First-principles data

hexagonal PtGa2 in P-62m by r2SCAN -> density ρ 11.50 g/cm^3, formation energy with respect to competing phases 172 meV/atom, E_coh 4.24 eV per atom, density of states at the Fermi level 0.37 per eV per atom
cubic IrIn2 in Fm-3m by r2SCAN -> density ρ 10.93 g/cm^3, formation energy with respect to competing phases -17 meV/atom, E_coh 4.26 eV per atom, density of states at the Fermi level 0.49 per eV per atom